DFT results

| Crystal | Space group | System | Method | Remark | Result |
|---|---|---|---|---|---|
| MnP-type platinum monogermanide | #62 | at 600 K | DFT (r2SCAN) | - | median mean free path (MFP) of heat-conducting phonons 7.5 nm; median vg (heat carriers) 1.7 km/s; median τ of heat-carrying phonons 3.8 ps |
| lanthanum gallate (LaGaO₃) | #74 | p-type carriers | HSE06 with spin–orbit coupling | - | thermopower at 600 K for a doping level of 1e+18 cm⁻³ 830 μV/K; thermopower at 600 K for a doping level of 1e+19 cm⁻³ 632 μV/K; thermopower at 600 K for a doping level of 1e+20 cm⁻³ 434 μV/K; thermopower at 600 K for a doping level of 1e+21 cm⁻³ 239 μV/K |
| SrV2O5 | Pmmn | at 600 K | r2SCAN+U | - | lattice contribution to the thermal conductivity along a within one grain of size 100 nm 4.1 W/(m K); lattice thermal conductivity κL of an individual 100 nm crystallite along the b axis 3.1 W/(m K); phonon thermal conductivity in the c direction inside one 100 nm grain 2.0 W/(m K) |
| AgMgGaSe3 | Cm | - | r2SCAN with spin–orbit coupling | The undoped crystal's own electrons and holes change the coefficient by 10 μV/K or more up to 10¹⁹ per cm³ at 900 K, and the second set's often at heavier doping and lower temperature too. Those values hang on the gap, and on giving electrons and holes the same relaxation time. r2SCAN usually makes a gap too narrow. HSE06 gives these bands a gap of 1.30 eV | intrinsic σ/τ along the most conductive axis at 600 K 0.0053 ×10¹⁸ per Ω m s; intrinsic σ/τ along the most conductive axis at 900 K 0.11 ×10¹⁸ per Ω m s; second-largest principal value of intrinsic σ/τ at 600 K 0.0026 ×10¹⁸ per Ω m s; second-largest principal value of intrinsic σ/τ at 900 K 0.053 ×10¹⁸ per Ω m s; σ/τ (no doping, third principal direction, T = 600 K) 0.0021 ×10¹⁸ per Ω m s; σ/τ (no doping, third principal direction, T = 900 K) 0.041 ×10¹⁸ per Ω m s |
| ZnMn2O6 | P-31m | at 600 K | r2SCAN+U | - | size of cubic forces relative to harmonic forces in per cent for classical thermal motion 23; percentage share of four-phonon interactions in the scattering of heat-conducting phonons 13; tunnelling contribution as a percentage of thermal conductivity 15 |
| K2Zn3O4 | C2/c | - | DFT (r2SCAN) | - | calculated smallest direct gap 1.99 eV |
| BaCu₂O₄ | #88 | - | DFT (r2SCAN) | - | dominant Raman mode frequency 441 cm⁻¹; percentage of the total Raman spectral area in the strongest line 24; differential Raman cross section per unit volume of the strongest line 2100 ×10⁻⁹ per cm per sr; total Raman scattering efficiency S 9000 ×10⁻⁹ per cm per sr; Tr(ε∞)/3 8.25 |
| Ca₂YBiO₆ | #146 | - | DFT (r2SCAN) | signs depend on the cell's orientation | second-order nonlinear coefficient d22 7.07 pm/V; second-order nonlinear coefficient d33 -5.85 pm/V; second-order nonlinear coefficient d31 3.29 pm/V; second-order nonlinear coefficient d11 2.61 pm/V |